Computed values

[r2SCAN+rVV10 with HSE06 band edges] zinc-blende InP [F-43m], Hf on In's site, in the growth that favours it most: formation energy with Fermi level at valence band top (charge +1) = 0.87 eV, formation energy with Fermi level at valence band top (charge 0) = 2.28 eV
[r2SCAN] Sr2PdZn3Ga4 [P-4m2], (112) facet, top layer ZnGa, then Sr2PdZnGa2: outer atoms move out from slab middle (Zn) = -0.29 Å, outer atoms move out from slab middle (Ga) = -0.15 Å